Simulation summary

formula, space group, system, functional, remark, result
α-cristobalite SiO2(101) with 4.9 Si-CH3 per nm², -, "band of the rock of CH3 bonded to Si (mixed with the motion of the slab's own bonds; 16 modes per cell), 1.6 nm² supercell", rev-vdW-DF2, "such values missed their lab check in r2SCAN+rVV10; less sure, as it couples to atoms that were held", harmonic wavenumber (intensity-weighted mean) 787 cm-1
one B atom on defective freestanding ML h-BN (single V_N), -, "the relaxed defect's two sides differ, and one is called the upper, where it lands from below", r²SCAN+rVV10, -, height above the sheet's mid-plane -0.57 Å; Bader charge of B 0.35 e; magnetic moment in the PAW sphere of B 0.00 μB; shortest distance from the guest B to the sheet's B 1.63 Å; largest displacement of an atom of the sheet 0.84 Å; net spin moment 0.00 μB
"SiC (polytype 4H, P63mc) with 3.8×10²⁰ cm⁻³ of As impurities at 0.781% occupancy of the C sublattice", -, "periodic array of neutral dopants, site beside 4 Si (hexagonal), at the undoped r2SCAN lattice, site symmetry 3m", r²SCAN, "not checked against measurements; another form is close in energy, and other methods may prefer it", lattice strain along c if the cell were freed 0.206 %; lattice strain perpendicular to c if the cell were freed 0.190 %; linear lattice strain per dopant density 5.16 Å³; calculated change in the band gap from the dopants' lattice strain alone 0.000 eV
initial complex formed between Ga(CH3)3 and HCOOH in the gas phase before protolytic cleavage to Ga(HCOO)(CH3)2 and CH4, -, singlet state, PW6B95-D3(BJ)//ωB97X-D3(BJ), not checked against measurements, enthalpy at 298 K relative to the separated reactants -43.8 kJ/mol
"CHNH(ads) → HCN(ads) + H(ads) on Si-terminated RhSi(011) (MnP type, axes b < a < c)", -, -, rev-vdW-DF2, this method missed its lab check, activation barrier from the adsorbed reactant 1.43 eV
the reaction CH3C* → CH3* + C* on Pt(111), -, -, rev-vdW-DF2, this method missed its lab check, activation barrier from the adsorbed reactant 1.80 eV
gaseous CoCl2(SMe2), -, name: dichloro(dimethyl sulfide)cobalt, ωB97M-V//ωB97X-D3(BJ), a ground state's spin is unsure, change in the cation's energy on relaxing from the neutral's geometry -0.25 eV
H_i at the Si3N4/GaN interface for both polarities of GaN, -, "0.0 Å into the amorphous Si3N4 from interface 2, the N face, (000-1), of GaN against Si3N4, bonded to 1 N at charge +1, bonded to 1 N at charge -1", HSE, "one site in one model; one charge is only metastable; the defect moves or rebonds away from this site; the H stays a proton, with its electrons on the stack's own atoms; this method missed its lab check", transition level above valence band of GaN (+1/0) 3.25 eV; transition level below conduction band of GaN (+1/0) -0.04 eV; transition level above valence band of amorphous Si3N4 (+1/0) 2.96 eV; transition level below conduction band of amorphous Si3N4 (+1/0) 1.48 eV
bare Rh(111), -, "S atom (in F3S; bonded to 3 F, and to Rh of the surface) of reacted SF6 (split into F3S (on Rh) and 3 × F (on Rh)), coverage 1.01 per nm²", RPBE ΔSCF on r²SCAN+rVV10 geometries, "its lab check passed, but had no case like this; other products may be lower", "core-level S 2p3/2 binding energy (from the Fermi level, calibrated to one measured line) 167.40 eV"
2H-molybdenum(IV) selenide, P6_3/mmc, Zr(Mo), r²SCAN+rVV10, the spin is unsure, "unpaired electrons (charge -1) 1; unpaired electrons (charge -2) 0.0; local moment on the Zr atom (charge -1, in its PAW sphere) 0.07 μB"
"Si(100)-(2×1), with one OH and one H on each dimer, and every OH on the same side of the row", -, "C atom (in C6H10; bonded to 3 H and C; one of 2 alike) of reacted 3-hexyne (inserted into a surface Si-Si bond), coverage 0.85 per nm²", r²SCAN on r²SCAN+rVV10 geometries, other products may be lower, "Bader charge of C (ground state) -0.05 e; Bader charge of C (with the core hole, counting its charge) -1.09 e; adsorbate's gain of Bader electrons with the core hole (which overstates the charge transfer) 0.19"
RuF4* on RuAl(100) (Al-terminated) with 7.4 C per nm² pre-adsorbed, -, 1.07 nm² surface supercell, RPBE//rev-vdW-DF2, the same calculation in rev-vdW-DF2 missed its lab check on clean surfaces; the surface itself rearranges; the layer rearranges into a lower form than its reference; the layer has a lower arrangement that the search missed; the search may have missed a lower arrangement of the layer, adsorption energy (negative if bound) -5.42 eV; change in adsorption energy from the clean surface (positive if weaker) 1.72 eV
amorphous In-Ga-O with In:Ga = 3:1, -, "Ga atom (neighbours O at 1.80, 1.84 and 1.85 Å; H at 1.62 Å; nearest metal Ga at 3.15 Å; 1.62 Å from the defect) at an O vacancy holding two H (charge 0; as two H on metals; the missing O was bonded to 2 In and 2 Ga; nearest metals Ga at 2.1 Å, In at 2.1 Å, Ga at 2.2 Å, In at 2.5 Å and Ga at 3.3 Å)", LAK ΔSCF on r²SCAN geometries, not checked against measurements; a learned potential made the glass, core-level Ga 2p binding-energy shift (relative to its element's mean in the defect-free film) -0.30 eV
a-Ta2O5 (4.7 OH/nm²), -, "reaction [C6H6N]* + HfCl4 → Cl* + [C6H6N]HfCl3 at a full inhibitor layer of aniline (bound by aniline + OH* → C6H6N* + H2O; 3.9 per nm²), less one molecule per cell,, supercell area 1.27 nm², p_gas = 10 Pa", transition-state theory on ωB97M-V//r²SCAN+rVV10, "not checked against measurements; in the adsorbed product the ligand only bridges to the surface; no saddle was found; one patch of a glass that a learned potential made; the product can fall back, so it assumes a further step that takes 1 s; the products lie above the transition state; the slab has a lower form; with estimated vibrations", "log10 of the net rate per site in s⁻¹, ignoring competing reactions (150 °C) -2.7; log10 of the net rate per site in s⁻¹, ignoring competing reactions (250 °C) -2.3; log10 of the net rate per site in s⁻¹, ignoring competing reactions (350 °C) -1.1"
a 5-atom Pt cluster on bare GaN(10-10), -, "lowest form found, unreacted with the surface", rev-vdW-DF2, "the same calculation in r2SCAN+rVV10 missed its lab check; a larger cell may hold a lower, longer shape", binding energy per atom against isolated adatoms (positive if bound) 0.77 eV; energy to detach one atom as an isolated adatom 1.17 eV; energy per atom relative to the bulk metal 1.10 eV; energy to split into adsorbed clusters of 3 and 2 atoms 1.97 eV
intermediate in the aqueous cleavage of the In-P bond of InCl2(H2O)-PH2 (a cluster model of InP) by water, -, "3 further explicit waters, in pure water, hydrolysis; at this point: with the bond whole and no new group other than water on the metal", B3LYP-D4/C-PCM, -, In-P distance (bond to the leaving group) 2.695 Å